Within r²SCAN, Sr2SnSi2 in Cmmm is found to have an interband ε2 (3 eV) of 11 and an interband ε2 (5 eV) of 5.8.

Mg5Pt10Si16 in F-43m was studied in r²SCAN, where its interband ε2 (0.5 eV) equals 35, its interband ε2 (0.75 eV) equals 10, its interband ε2 (1 eV) equals 12, its interband ε2 (1.25 eV) equals 13, its interband ε2 (1.5 eV) equals 18 and its interband ε2 (2 eV) equals 17.